{"compound": "clean NiAl(110) surface", "system": "surface Ni atom (bonded to 6 Al and 4 Ni, and to Zr of the adsorbate; 0.1 Å below the adsorbate-free surface's top heavy atom) beside intact adsorbed Zr(NMe2)4, adsorbed at a surface density of 1.08 × 10¹⁴ per cm²", "method": "r2SCAN+rVV10", "shortest Ni-Al bond distance [angstrom]": 2.43, "longest Ni–Al bond [angstrom]": 2.53, "shortest Ni-Ni bond distance [angstrom]": 2.80, "length of the longest nickel–nickel bond [angstrom]": 2.84, "Ni–Zr bond length to the adsorbate [angstrom]": 2.70}